Within PBE, NaBiTe2 in Fdd2 is found to have an average electron effective mass of 0.21 mₑ.

In the lab, LiF (Fm-3m) shows a band gap of 14.2 eV (single crystal, direct). Within PBE0@PBE, lithium fluoride in Fm-3m is found to have a computed minimum direct band gap of 12.48 eV.

Within r²SCAN, AlNO4 in P63mc is found to have an average electron effective mass of 0.68 mₑ.

InGa4AlAs6 in Cm was studied in GFN1-xTB (tight binding) (remark: without LO-TO splitting), where its ω_max(Γ) equals 314 cm^-1.

Sr2CaTi2O7 in I4mm (-0.75% uniaxial strain along [001]) was studied in PBE, where its V/N equals 13 Å³ per atom.

HfSnO4 in P21/m was studied in PBEsol, where its average electron effective mass equals 0.40 mₑ.

Mg2Zn3CdO6 in Cm (-1.5% uniaxial strain along [010]) was studied in PBEsol, where its computed minimum direct band gap equals 1.104 eV.

Within mBJ, Pb3ZrTi2O9 in Cmmm (remark: doubtful) is found to have an average electron effective mass of 0.91 mₑ.